Compound; Space group; Method; Result; observed
cubic Hf2MoIr; Fm-3m, cubic; DFT (r2SCAN); "density 15.39 g/cm³; energy above competing phases 10 meV/atom; cohesive energy 7.05 eV/atom; states at Fermi level 0.98 per eV per atom"; -
Sc2CdN; Cmcm; DFT (r2SCAN); "density 5.44 g/cm³; energy above competing phases 51 meV/atom; cohesive energy 4.69 eV/atom; states at Fermi level 0.50 per eV per atom"; -
ErPtGe; Pnma; DFT (r2SCAN); "density 12.76 g/cm³; energy above competing phases -120 meV/atom; states at Fermi level 0.37 per eV per atom"; -
orthorhombic Sm3ZnO; Cmcm, orthorhombic; DFT (r2SCAN); "density 7.92 g/cm³; states at Fermi level 0.68 per eV per atom"; -
tetragonal Ca5Ni2As; I4/mcm, tetragonal; DFT (r2SCAN); "density 3.24 g/cm³; energy above competing phases 69 meV/atom; cohesive energy 3.26 eV/atom; states at Fermi level 0.36 per eV per atom"; -
hexagonal Zr5In3C; P6_3/mcm, hexagonal; DFT (r2SCAN); "density 7.32 g/cm³; energy above competing phases 32 meV/atom; cohesive energy 5.36 eV/atom; states at Fermi level 0.66 per eV per atom"; -
Ti5ON4; Immm; DFT (r2SCAN); "density 5.42 g/cm³; energy above competing phases 35 meV/atom; cohesive energy 6.62 eV/atom; states at Fermi level 0.50 per eV per atom"; -
orthorhombic Ga5As3Te3; Pmm2, orthorhombic; r2SCAN+rVV10; "density 5.53 g/cm³; energy above competing phases 17 meV/atom; cohesive energy 3.29 eV/atom"; -
tetragonal HoZnIn5; P4/mmm, tetragonal; r2SCAN+rVV10; "density 8.07 g/cm³; energy above competing phases 67 meV/atom; states at Fermi level 0.30 per eV per atom"; -
1T-TiS2; P-3m1; vdW-DF3-opt2; "density 3.34 g/cm³; energy above competing phases -17 meV/atom; states at Fermi level 0.15 per eV per atom"; density 3.22 g/cm³ (approximate)
tetragonal MgNi5Be4; P4/mmm, tetragonal; DFT (r2SCAN); "density 6.11 g/cm³; energy above competing phases 24 meV/atom; cohesive energy 4.39 eV/atom; states at Fermi level 0.30 per eV per atom"; -
tetragonal Li5Ba3Cu2; P4/mbm, tetragonal; DFT (r2SCAN); "density 3.20 g/cm³; energy above competing phases 60 meV/atom; cohesive energy 2.14 eV/atom; states at Fermi level 0.49 per eV per atom"; -
marcasite-type nickel diselenide; -; DFT (r2SCAN); "density 6.42 g/cm³; energy above competing phases -32 meV/atom; cohesive energy 3.56 eV/atom"; density 6.72 g/cm³ (kullerudite, calculated from X-ray cell)
Mg3Fe2O7; Cmc21; r2SCAN+U; "density 4.21 g/cm³; energy above competing phases 103 meV/atom"; -
rhombohedral Bi8S3; R-3m, rhombohedral; rev-vdW-DF2; "density 8.64 g/cm³; energy above competing phases 32 meV/atom; states at Fermi level 0.09 per eV per atom"; -
tetragonal Y2PPo; I4_1/amd, tetragonal; DFT (r2SCAN); "density 6.34 g/cm³; energy above competing phases 139 meV/atom; states at Fermi level 0.39 per eV per atom"; -